DFT results

HSE06 predicts that orthorhombic SrPb4Se4S (Immm) has a calculated energy gap of 1.39 eV.
MGGAC gives orthorhombic ordered BaSn0.5Ge0.5 (Amm2) a calculated energy gap of 0.00 eV.
PBEsol+DMFT predicts that gamma-TiAl (P4/mmm) has a long-time d-shell moment in the paramagnet (maximum over sites) of 0.301 μ_B and a maximum instantaneous local moment of a d shell of 1.659 μ_B.
HSE06 gives the (0 0 1) orthorhombic Ru4Ni surface (Immm) (6.5-Å-thick slab) (remark: doubtful: it includes the strain energy of another functional's geometry) a surface energy per unit area of 2.77 J/m2.